Simulation summary

According to ωB97X-D3(BJ), the gas-phase oxidative addition Rh(Me-amd)(CO)2 + SiH2Cl2 → RhH(Me-amd)(SiHCl2)(CO)2 (Me-amd: N,N'-dimethylacetamidinate) has a Si···H separation in the product after cleavage of this bond of 2.48 angstrom, a Mayer bond order of the broken Si-H bond in the product of 0.08, a new Rh–Si bond length in the product of 2.29 angstrom, a Mayer bond order (MBO) of the newly formed Rh–Si bond in the product of 0.86, a new Rh–H bond length in the product of 1.57 angstrom and a Mayer bond order (MBO) of the newly formed Rh–H bond in the product of 0.82.
According to B3LYP-D4/C-PCM, the second intermediate in the aqueous cleavage of the Si-H bond of SiH2(OH)-H by OH⁻ (3 further explicit waters, etchant at 1 mol/L, associative path; at this point: with the bond broken and a new group on the center) has a length of the Si–H bond to the leaving group of 3.501 angstrom.
At the B3LYP-D4/C-PCM level, the first transition state in the aqueous oxidation of the Si-H bond of Si(OSiH3)2(SiH3)-H (a cluster model of silicon's native oxide) by H2O2 with F⁻ (3 further explicit waters, etchant at 1 mol/L, its parts already together, multistep oxidation; at this point: Si-O forms and H transfer) shows a length of the Si–H bond to the leaving group of 1.478 angstrom, a magnitude of the unstable-mode frequency of 92 1/cm, a silicon–oxygen separation along the forming bond of 2.168 angstrom and an angle of the bond being formed to the leaving-group bond of 80 degrees.
At the B3LYP-D4/C-PCM level, the first intermediate in the aqueous cleavage of the Si-H bond of SiH2(NH2)-H (a cluster model of hydrogen-rich nitride or polysilazane) by F⁻ (3 further explicit waters, etchant at 1 mol/L, associative path; at this point: adduct) shows a length of the Si–H bond to the leaving group of 1.492 angstrom, a length of the new Si-F bond of 1.969 angstrom and an angle of the new bond relative to the bond to the leaving group of 84 degrees.
At the B3LYP-D4/C-PCM level, the intermediate in the aqueous cleavage of the Si-H bond of Si(SiH3)3-H (a cluster model of silicon) by OH⁻ (1 further explicit water, etchant at 1 mol/L, associative path; at this point: adduct) shows a length of the Si–H bond to the leaving group of 1.491 angstrom, a length of the new Si-O bond of 1.779 angstrom and an angle of the new bond relative to the bond to the leaving group of 97 degrees.
At the ωB97X-D3(BJ) level, the vapour-phase ligand metathesis SiH(N(CH3)2)3 + Si2H6 → SiH2(N(CH3)2)2 + CH3N(CH3)SiH2SiH3 shows a r(Si–H) for the bond formed in the first product of 1.49 angstrom, a Si-H Mayer BO (bond formed, product 1) of 0.94, a first product's Hirshfeld charge on silicon of 0.38 e, a distance between the newly bonded Si and N atoms in the second product of 1.72 angstrom, a MBO of the newly formed Si–N bond in product 2 of 1.12 and a Hirshfeld partial charge on Si at the reaction center of the second product of 0.26 e.